Formula & Symmetry & Functional & Result \\
\hline
La3Ni13B2 & P6/mmm & r²SCAN & V_zz(B) -0.44 ×10²¹ V/m²; EFG asymmetry parameter η at the B site 0.00; abs(C_Q) for B 0.434 MHz; highest ν_NQR(B) 0.217 MHz \\
Sr4NiTaO8 & Cmmm & r2SCAN+U & avg. Bader vol. (Sr) 16.5 Å^3; avg. Bader vol. (Ni) 7.4 Å^3; avg. Bader vol. (Ta) 8.6 Å^3; avg. Bader vol. (O) 13.9 Å^3 \\
MgV4O10 & P-1 & r2SCAN+U & energy above the ground-state hull 74 meV per atom; calculated density 3.09 g/cm³ \\
InSnICl2 & P1 & HSE & calculated minimum direct band gap 2.85 eV; calculated fundamental gap including spin–orbit effects 2.46 eV; calculated minimum direct band gap with spin-orbit coupling 2.60 eV \\
MnRh2Ir & P4/mmm & r²SCAN & electron occupation of the 3d subshell per manganese atom 5.5; centre of gravity of the occupied Mn 3d states with respect to the Fermi energy -2.77 eV; electron occupation of the 4d subshell per rhodium atom 8.2; centre of gravity of the occupied Rh 4d states with respect to the Fermi energy -2.91 eV; electron occupation of the 5d subshell per iridium atom 7.9; centre of gravity of the occupied Ir 5d states with respect to the Fermi energy -3.21 eV \\
ZrNi2Ge2 & P4/nmm & r²SCAN & L* (CIELAB colour) 76; CIELAB red-green coordinate a* 4; b* value -1; CIE 1976 a,b chroma 4 \\
V6Mo5As & Immm & r²SCAN & free-carrier plasma frequency 3.35 eV; root-mean-square Fermi velocity 3.18 ×10⁵ m/s; figure of merit ρ_0λ 15.5 ×10⁻¹⁶ Ω m²; minimum plasma frequency 3.11 eV; maximum plasma frequency 3.66 eV; product of resistivity and electron mean free path along the most favourable axis 12.8 ×10⁻¹⁶ Ω m² \\
Hf6PdSn & Pm-3 & r²SCAN & elastic shear modulus 51.8 GPa; Young's modulus 135 GPa; Poisson coefficient 0.31; calculated density 13 g/cm³; K 118 GPa; A^U 0.64 \\
YAcCr2O8 & F222 & r2SCAN+U & effective electron mass in the a direction 1.9 mₑ; electron m* (∥ c) 19 mₑ; electron effective mass along b 23 mₑ \\
Ti12IrIn3 & P4/mmm & r²SCAN & minimum Ti–Ir interatomic distance 2.71 Å; Ti–Ti nearest-neighbor distance 2.71 Å; minimum Ti–In interatomic distance 2.93 Å \\
Nb3VS6 & P6322 & r²SCAN & maximum ρλ over the transport axes 870 ×10⁻¹⁶ Ω m² \\
C5H4ClNO2 & P21/c & r2SCAN+rVV10 shifted to the HSE06 gap & long-wavelength limit of the optical refractive index n_∞ 1.85; electronic dielectric constant 3.42; real part of the complex refractive index at 589 nm 1.93; long-wavelength birefringence 0.608; birefringence Δn at 589 nm 0.766; energy at which direct absorption first reaches 1 per micrometre 3.78 eV \\
PdAu6 & P4/mmm & r²SCAN & ε_1 at 633 nm -5.8; imaginary dielectric function ε_2(633 nm) 14 \\
V2CrRu3 & Cmmm & r²SCAN & minimum V–Ru interatomic distance 2.54 Å; minimum Cr–Ru interatomic distance 2.60 Å \\
BaSr2OsO6(O2) & P2/m & r²SCAN & O–O nearest-neighbor distance 1.46 Å; minimum Os–O interatomic distance 1.84 Å; minimum Sr–O interatomic distance 2.47 Å; minimum Ba–O interatomic distance 2.80 Å \\
CaPd3Sn2 & P6/mmm & r²SCAN & L* (CIELAB colour) 75; CIELAB red-green coordinate a* 9; b* value 2; CIE 1976 a,b chroma 9 \\